{"formula": "B2 RuZr", "sg": "Pm-3m", "case": "(001)-plane biaxial strain: +1.5%", "xc": "DFT-PBE", "mean density of states in a window of roughly ±0.2 eV centred on EF [states/eV per atom]": 0.317, "orientationally averaged unscreened plasma frequency [eV]": 4.563, "in-plane Drude plasma frequency [eV]": 4.534, "Drude ħω_p (c-axis component) [eV]": 4.621, "(ρλ)_avg over directions [10⁻¹⁶ Ω m²]": 17.64, "(ρλ)_ab [10⁻¹⁶ Ω m²]": 17.73}